Calculated properties

Task: estimate the HSE06 on r²SCAN geometries result for an O atom (bonded to 4 Zn; 3.06 Å from the defect) at interstitial H (charge +1; as a hydroxyl; nearest metals Zn at 2.2 Å, Ga at 2.3 Å, Zn at 2.4 Å, Zn at 2.6 Å and Ga at 2.6 Å) in amorphous ternary oxide containing gallium and zinc in a mole ratio of 1 to 1 (remark: such values missed their lab check; a learned potential made the glass).
Answer: ¹⁷O quadrupolar coupling constant C_Q 1.85 MHz

Q: What does HSE06 on r²SCAN geometries give for an O atom (bonded to 1 In and 2 Ga; 3.64 Å from the defect) at interstitial H (charge -1; as H on metal; nearest metals Ga at 1.6 Å, Ga at 2.9 Å, In at 3.4 Å, In at 3.4 Å and Ga at 3.5 Å) in amorphous ternary oxide containing indium and gallium in a mole ratio of 1 to 5 (remark: such values missed their lab check; a learned potential made the glass; usually not the lowest form at this charge)?
A: The ¹⁷O quadrupolar coupling constant C_Q is 5.56 MHz.

Q: What does LAK on r²SCAN geometries give for an O atom (of a hydroxyl; neighbours Ga at 1.90 Å (which has 4 O), Zn at 2.04 Å (4 O), Zn at 2.26 Å (5 O); H at 1.011 Å; 1.01 Å from the defect) at interstitial H (charge +1; as a hydroxyl; nearest metals Zn at 2.3 Å, Zn at 2.5 Å, Ga at 2.6 Å, Zn at 2.8 Å and Zn at 2.9 Å) in amorphous ternary oxide containing gallium and zinc in a mole ratio of 1 to 2 (remark: such values missed their lab check; a learned potential made the glass)?
A: The ¹⁷O quadrupolar coupling constant C_Q is -4.25 MHz and the quadrupole asymmetry parameter η is 0.44.

Task: estimate the HSE06 on r²SCAN geometries result for an O atom (bonded to 1 In and 2 Ga; 3.66 Å from the defect) at interstitial H (charge +1; as a hydroxyl; nearest metals Ga at 2.3 Å, In at 2.6 Å, In at 2.6 Å, Ga at 2.7 Å and Ga at 2.7 Å) in amorphous In-Ga oxide (In:Ga = 1:2) (remark: such values missed their lab check; a learned potential made the glass).
Answer: ¹⁷O quadrupolar coupling constant C_Q 5.08 MHz